Formula	Symmetry	System	Theory	Remark	Result
ZrCu$_{2}$S$_{3}$	C2/m	hole-type charge carriers	r2SCAN+SOC	The undoped crystal's own electrons and holes change the coefficient by 10 μV/K or more up to 10¹⁸ per cm³ at 600 K and up to 10¹⁹ at 900 K, and the second set's often at heavier doping and lower temperature too. Those values, of which some even have their sign reversed, hang on the gap, and on giving electrons and holes the same relaxation time. r2SCAN usually makes a gap too narrow. HSE06 gives these bands a gap of 1.39 eV	Seebeck coefficient α for a doping density of 1e+18/cm³ at 300 K 636 μV/K; Seebeck coefficient α for a doping density of 1e+19/cm³ at 300 K 438 μV/K; Seebeck coefficient α for a doping density of 1e+20/cm³ at 300 K 245 μV/K; Seebeck coefficient α for a doping density of 1e+21/cm³ at 300 K 90 μV/K
ScSi$_{4}$B$_{18}$C	C2/m	electron transport	r2SCAN+SOC	The undoped crystal's own electrons and holes change the coefficient by 10 μV/K or more up to 10¹⁸ per cm³ at 900 K, and the second set's often at heavier doping and lower temperature too. Those values hang on the gap, and on giving electrons and holes the same relaxation time. r2SCAN usually makes a gap too narrow	Seebeck coefficient α for a doping density of 1e+18/cm³ at 300 K -463 μV/K; Seebeck coefficient α for a doping density of 1e+19/cm³ at 300 K -271 μV/K; Seebeck coefficient α for a doping density of 1e+20/cm³ at 300 K -120 μV/K; Seebeck coefficient α for a doping density of 1e+21/cm³ at 300 K -63 μV/K
Zn2TaN3	Cmc21	holes	HSE06+SOC	-	Seebeck coefficient α for a doping density of 1e+18/cm³ at 300 K 614 μV/K; Seebeck coefficient α for a doping density of 1e+19/cm³ at 300 K 416 μV/K; Seebeck coefficient α for a doping density of 1e+20/cm³ at 300 K 228 μV/K; Seebeck coefficient α for a doping density of 1e+21/cm³ at 300 K 73 μV/K
Mg$_{3}$Se$_{2}$S	Cc	electron transport	HSE06+SOC	-	Seebeck coefficient α for a doping density of 1e+18/cm³ at 300 K -304 μV/K; Seebeck coefficient α for a doping density of 1e+19/cm³ at 300 K -128 μV/K; Seebeck coefficient α for a doping density of 1e+20/cm³ at 300 K -33 μV/K
MgInGaSe4	I-4	electrons	r2SCAN+SOC	-	Seebeck coefficient α for a doping density of 1e+18/cm³ at 300 K -297 μV/K; Seebeck coefficient α for a doping density of 1e+19/cm³ at 300 K -124 μV/K; Seebeck coefficient α for a doping density of 1e+20/cm³ at 300 K -33 μV/K
AsOF$_{3}$	P1	hole-type charge carriers	HSE06+SOC	-	Seebeck coefficient α for a doping density of 1e+18/cm³ at 300 K 698 μV/K; Seebeck coefficient α for a doping density of 1e+19/cm³ at 300 K 500 μV/K; Seebeck coefficient α for a doping density of 1e+20/cm³ at 300 K 303 μV/K; Seebeck coefficient α for a doping density of 1e+21/cm³ at 300 K 120 μV/K
hexagonal DyO$_{3}$H$_{3}$	-	hole-type charge carriers	r2SCAN+SOC	-	Seebeck coefficient α for a doping density of 1e+18/cm³ at 300 K 530 μV/K; Seebeck coefficient α for a doping density of 1e+19/cm³ at 300 K 334 μV/K; Seebeck coefficient α for a doping density of 1e+20/cm³ at 300 K 154 μV/K; Seebeck coefficient α for a doping density of 1e+21/cm³ at 300 K 58 μV/K
AgBi4F13	I-4	holes	r2SCAN+SOC	The holes are so heavy that they may hop rather than move in bands, which the calculation assumes	Seebeck coefficient α for a doping density of 1e+18/cm³ at 300 K 792 μV/K; Seebeck coefficient α for a doping density of 1e+19/cm³ at 300 K 593 μV/K; Seebeck coefficient α for a doping density of 1e+20/cm³ at 300 K 394 μV/K; Seebeck coefficient α for a doping density of 1e+21/cm³ at 300 K 189 μV/K
SnInCuS$_{4}$	Imma	electron transport	r2SCAN+SOC	The undoped crystal's own electrons and holes change the coefficient by 10 μV/K or more up to 10¹⁸ per cm³ at 600 K and up to 10¹⁹ at 900 K, and the second set's often at heavier doping and lower temperature too. Those values hang on the gap, and on giving electrons and holes the same relaxation time. r2SCAN usually makes a gap too narrow. HSE06 gives these bands a gap of 1.32 eV	Seebeck coefficient α for a doping density of 1e+18/cm³ at 300 K -419 μV/K; Seebeck coefficient α for a doping density of 1e+19/cm³ at 300 K -252 μV/K; Seebeck coefficient α for a doping density of 1e+20/cm³ at 300 K -119 μV/K; Seebeck coefficient α for a doping density of 1e+21/cm³ at 300 K -27 μV/K
Ba$_{3}$Si$_{2}$P$_{4}$	C2/c	hole-type charge carriers	r2SCAN+SOC	The undoped crystal's own electrons and holes change the coefficient by 10 μV/K or more up to 10¹⁹ per cm³ at 900 K, and the second set's often at heavier doping and lower temperature too. Those values, of which some even have their sign reversed, hang on the gap, and on giving electrons and holes the same relaxation time. r2SCAN usually makes a gap too narrow. HSE06 gives these bands a gap of 1.24 eV	Seebeck coefficient α for a doping density of 1e+18/cm³ at 300 K 584 μV/K; Seebeck coefficient α for a doping density of 1e+19/cm³ at 300 K 386 μV/K; Seebeck coefficient α for a doping density of 1e+20/cm³ at 300 K 200 μV/K; Seebeck coefficient α for a doping density of 1e+21/cm³ at 300 K 59 μV/K
CsSbF$_{6}$	R-3	hole-type charge carriers	r2SCAN+SOC	The holes are so heavy that they may hop rather than move in bands, which the calculation assumes	Seebeck coefficient α for a doping density of 1e+18/cm³ at 300 K 876 μV/K; Seebeck coefficient α for a doping density of 1e+19/cm³ at 300 K 677 μV/K; Seebeck coefficient α for a doping density of 1e+20/cm³ at 300 K 479 μV/K; Seebeck coefficient α for a doping density of 1e+21/cm³ at 300 K 280 μV/K
K$_{4}$RuN$_{6}$O$_{12}$	R-3	hole-type charge carriers	r2SCAN+SOC	The holes are so heavy that they may hop rather than move in bands, which the calculation assumes	Seebeck coefficient α for a doping density of 1e+18/cm³ at 300 K 735 μV/K; Seebeck coefficient α for a doping density of 1e+19/cm³ at 300 K 537 μV/K; Seebeck coefficient α for a doping density of 1e+20/cm³ at 300 K 337 μV/K; Seebeck coefficient α for a doping density of 1e+21/cm³ at 300 K 128 μV/K